monoclinic ZnHg5S4TeSe [Pm, monoclinic], on the lattice of Cd5ZnS4TeSe
functional: r2SCAN
mean distance to the nearest neighbour: 2.519 Å
mean distance from the Hg site to its 4 nearest neighbours: 2.609 Å

monoclinic Cd3S2Te [Cm, monoclinic], +4.5% biaxial strain in the (001) plane, other dimensions held
functional: HSE06
mean distance to the nearest neighbour: 2.659 Å
shortest distance from S to its first shell of neighbours: 2.591 Å
longest distance from S to its first shell of neighbours: 2.753 Å

cubic BiAgRb2F6 [Fm-3m, cubic], on the lattice of Rb2AgYF6
functional: HSE06
mean distance to the nearest neighbour: 2.445 Å
mean distance from the Bi site to its 6 nearest neighbours: 2.226 Å

rhombohedral Ga5Al2As4Bi3 [R3m, rhombohedral], on the lattice of Ga5Al2As4Sb3
functional: r2SCAN
mean distance to the nearest neighbour: 2.497 Å
mean distance from the Bi site to its 4 nearest neighbours: 2.639 Å

tetragonal Ni2PtCoRu2 [P4mm, tetragonal], on the lattice of Fe2CoPtNi2
functional: PBEsol
mean distance to the nearest neighbour: 2.500 Å
mean distance from the Ru site to its 12 nearest neighbours: 2.527 Å

rhombohedral COSe [R3m, rhombohedral], on the lattice of COS
functional: r2SCAN+D3(BJ)
mean distance to the nearest neighbour: 1.338 Å
mean distance from the Se site to its first shell of neighbours: 1.701 Å

rhombohedral SnZn3CdO6 [R3m, rhombohedral], +6.75% shear strain between [1-100] and [0001]
functional: r2SCAN
mean distance to the nearest neighbour: 2.017 Å
shortest distance from Sn to its first shell of neighbours: 2.030 Å
longest distance from Sn to its first shell of neighbours: 2.271 Å

Sc2Ni9Ga [P4/mmm], +2.4% biaxial strain in the (001) plane, other dimensions held
functional: PBEsol
mean distance to the nearest neighbour: 2.553 Å
shortest distance from Ni to its first shell of neighbours: 2.485 Å
longest distance from Ni to its first shell of neighbours: 2.635 Å

tetragonal AlCuNiMo [P4mm, tetragonal], +2% biaxial strain in the (100) plane, other dimensions held
functional: PBEsol
mean distance to the nearest neighbour: 2.551 Å
shortest distance from Al to its first shell of neighbours: 2.483 Å
longest distance from Al to its first shell of neighbours: 2.762 Å

cubic CH4 [I-43m, cubic], at 1.5 GPa
functional: HSE06+D3
mean distance to the nearest neighbour: 1.087 Å
shortest distance from C to its first shell of neighbours: 1.087 Å
longest distance from C to its first shell of neighbours: 1.087 Å

trigonal InSiTe3 [P-31m, trigonal], +3% shear strain between [11-20] and [1-100]
functional: r2SCAN+D3(BJ)
mean distance to the nearest neighbour: 2.562 Å
shortest distance from Si to its first shell of neighbours: 2.308 Å
longest distance from Si to its first shell of neighbours: 2.516 Å

orthorhombic ordered Sn3Te0.5Se0.5 [Pmm2, orthorhombic], +1.6% biaxial strain in the (010) plane, other dimensions held
functional: PBEsol
mean distance to the nearest neighbour: 2.982 Å
shortest distance from Sn to its first shell of neighbours: 2.872 Å
longest distance from Sn to its first shell of neighbours: 3.288 Å

Zr3Ti2Si3 [Cmcm], +1% biaxial strain in the (100) plane, other dimensions held
functional: r2SCAN
mean distance to the nearest neighbour: 2.618 Å
shortest distance from Zr to its first shell of neighbours: 2.806 Å
longest distance from Zr to its first shell of neighbours: 3.106 Å

Bi2AsSe2 [C2/m], on the lattice of Sb2AsSe2
functional: r2SCAN+D3(BJ)
mean distance to the nearest neighbour: 2.659 Å
mean distance from the Bi site to its first shell of neighbours: 2.839 Å

orthorhombic AlCu3Pt [Imm2, orthorhombic], +3.38% shear strain between [001] and [100]
functional: r2SCAN
mean distance to the nearest neighbour: 2.513 Å
shortest distance from Al to its first shell of neighbours: 2.552 Å
longest distance from Al to its first shell of neighbours: 2.875 Å

KAg2PCl6 [R3], +3% biaxial strain in the (0001) plane, other dimensions held
functional: HSE06
mean distance to the nearest neighbour: 2.416 Å
shortest distance from Ag to its first shell of neighbours: 2.512 Å
longest distance from Ag to its first shell of neighbours: 3.422 Å